First-principles data

1. TlAgF<sub>6</sub> (thallium silver fluoride) (No. 2): r2SCAN density ρ 5.84 g/cm^3, energy relative to competing phases 39 meV per atom, cohesive energy per atom 2.82 eV per atom
2. TlInO<sub>2</sub> (thallium indium oxide) (No. 166): r2SCAN+rVV10 density ρ 9.57 g/cm^3, energy relative to competing phases 58 meV per atom, cohesive energy per atom 4.07 eV per atom
3. ScPtSi (scandium platinum silicide) (No. 62): PBE density ρ 8.84 g/cm^3, cohesive energy per atom 5.93 eV per atom, total density of states (TDOS) at E<sub>F</sub> 0.39 per eV per atom
4. MgTiNi4 (F-43m): r2SCAN density ρ 6.87 g/cm^3, cohesive energy per atom 4.46 eV per atom, total density of states (TDOS) at E<sub>F</sub> 0.572 per eV per atom
5. P8S19 (P1): r2SCAN+D4 density ρ 2.09 g/cm^3, energy relative to competing phases 4 meV per atom
6. Cr-Fe-Ni-Pt compound Cr<sub>2</sub>Fe<sub>3</sub>NiPt<sub>2</sub> (No. 6): r2SCAN density ρ 11.51 g/cm^3, energy relative to competing phases 98 meV per atom, cohesive energy per atom 4.80 eV per atom, total density of states (TDOS) at E<sub>F</sub> 0.80 per eV per atom
7. Li<sub>3</sub>NbO<sub>4</sub> (lithium niobium oxide) (No. 74): r2SCAN density ρ 3.13 g/cm^3, energy relative to competing phases 39 meV per atom, cohesive energy per atom 5.40 eV per atom
8. Ti-Ta-Ni compound TiTaNi<sub>6</sub> (No. 25): r2SCAN density ρ 10.28 g/cm^3, energy relative to competing phases 30 meV per atom, cohesive energy per atom 5.44 eV per atom, total density of states (TDOS) at E<sub>F</sub> 0.62 per eV per atom
9. perite PbBiO<sub>2</sub>Cl: r2SCAN+rVV10 density ρ 8.34 g/cm^3, energy relative to competing phases -73 meV per atom, cohesive energy per atom 4.03 eV per atom; vs experiment: density 8.16 g/cm³ (perite)
10. TiTc<sub>2</sub>O<sub>6</sub> (titanium technetium oxide) (No. 12): r2SCAN density ρ 6.05 g/cm^3, cohesive energy per atom 5.99 eV per atom
11. Ti-V-Mo compound TiVMo (No. 62): r2SCAN density ρ 7.07 g/cm^3, energy relative to competing phases 56 meV per atom, cohesive energy per atom 5.04 eV per atom, total density of states (TDOS) at E<sub>F</sub> 1.02 per eV per atom
12. AgTiF5 (Imm2): r2SCAN density ρ 3.81 g/cm^3, energy relative to competing phases 41 meV per atom, cohesive energy per atom 4.63 eV per atom
13. TlLu<sub>2</sub>AsSe<sub>2</sub> (No. 166): r2SCAN+rVV10 density ρ 8.32 g/cm^3, energy relative to competing phases 26 meV per atom
14. AgInSnS<sub>4</sub> (silver indium tin sulfide) (No. 82): r2SCAN+rVV10 density ρ 4.40 g/cm^3, energy relative to competing phases 72 meV per atom, cohesive energy per atom 3.58 eV per atom; vs experiment: AgInSnS4 (cubic, Fd-3m): density 4.91 g/cm³
15. Ca-Zn-Al compound Ca<sub>2</sub>ZnAl<sub>3</sub> (No. 166): r2SCAN density ρ 3.03 g/cm^3, energy relative to competing phases 11 meV per atom, cohesive energy per atom 3.08 eV per atom, total density of states (TDOS) at E<sub>F</sub> 0.49 per eV per atom
16. MnPuF<sub>6</sub> (manganese plutonium fluoride) (No. 225): r2SCAN+U density ρ 4.51 g/cm^3
17. Li<sub>2</sub>MnGe (lithium manganese germanide) (No. 129): PBE density ρ 4.16 g/cm^3, energy relative to competing phases 26 meV per atom, cohesive energy per atom 2.96 eV per atom, total density of states (TDOS) at E<sub>F</sub> 0.11 per eV per atom
18. Cs<sub>2</sub>BeSiO<sub>4</sub> (No. 5): r2SCAN+rVV10 density ρ 4.29 g/cm^3, energy relative to competing phases 30 meV per atom, cohesive energy per atom 5.35 eV per atom
19. Tl2NiF4 (I4/mmm): r2SCAN+U density ρ 7.83 g/cm^3, energy relative to competing phases -13 meV per atom
20. CoRuP (cobalt ruthenium phosphide) (No. 216): LDA density ρ 8.65 g/cm^3, total density of states (TDOS) at E<sub>F</sub> 1.20 per eV per atom
21. Sr<sub>3</sub>Re<sub>2</sub>O<sub>7</sub> (strontium rhenium oxide) (No. 139): r2SCAN+rVV10 density ρ 7.76 g/cm^3, energy relative to competing phases 52 meV per atom, cohesive energy per atom 5.98 eV per atom
22. CsAlTiO<sub>4</sub> (cesium aluminum titanium oxide) (No. 166): r2SCAN+U density ρ 3.23 g/cm^3, energy relative to competing phases 56 meV per atom
23. Ho2Au5 (C2/m): PBE density ρ 15.27 g/cm^3, energy relative to competing phases 47 meV per atom, total density of states (TDOS) at E<sub>F</sub> 0.38 per eV per atom
24. Ca<sub>2</sub>CoRuO<sub>6</sub> (calcium cobalt ruthenium oxide) (No. 12): r2SCAN+U+rVV10 density ρ 5.20 g/cm^3, energy relative to competing phases 27 meV per atom
25. Sc3CoAl3Si2 (P-62m): PBE density ρ 3.68 g/cm^3, energy relative to competing phases -44 meV per atom, cohesive energy per atom 4.82 eV per atom, total density of states (TDOS) at E<sub>F</sub> 0.33 per eV per atom
26. YCo<sub>4</sub>Ge<sub>2</sub> (yttrium cobalt germanide) (No. 136): r2SCAN density ρ 7.88 g/cm^3, energy relative to competing phases 93 meV per atom, cohesive energy per atom 4.69 eV per atom, total density of states (TDOS) at E<sub>F</sub> 0.60 per eV per atom
27. ScFeSb (Pnma): r2SCAN density ρ 6.44 g/cm^3, cohesive energy per atom 4.24 eV per atom, total density of states (TDOS) at E<sub>F</sub> 0.34 per eV per atom
28. K-Bi compound K<sub>2</sub>Bi<sub>3</sub> (No. 69): r2SCAN+rVV10 density ρ 6.01 g/cm^3, energy relative to competing phases 31 meV per atom, cohesive energy per atom 2.27 eV per atom, total density of states (TDOS) at E<sub>F</sub> 0.15 per eV per atom
29. BaCr2Sb2 (I4/mmm): r2SCAN+rVV10 density ρ 6.06 g/cm^3, energy relative to competing phases 49 meV per atom, cohesive energy per atom 3.57 eV per atom, total density of states (TDOS) at E<sub>F</sub> 0.52 per eV per atom
30. LuPt<sub>2</sub>B (lutetium platinum boride) (No. 180): r2SCAN density ρ 15.17 g/cm^3, energy relative to competing phases -77 meV per atom, cohesive energy per atom 6.55 eV per atom, total density of states (TDOS) at E<sub>F</sub> 0.19 per eV per atom
31. NdMnGeH (No. 129): r2SCAN density ρ 6.78 g/cm^3, energy relative to competing phases -74 meV per atom, total density of states (TDOS) at E<sub>F</sub> 0.03 per eV per atom
32. LiMnSi2O6 (C2/c): r2SCAN density ρ 3.46 g/cm^3, cohesive energy per atom 5.81 eV per atom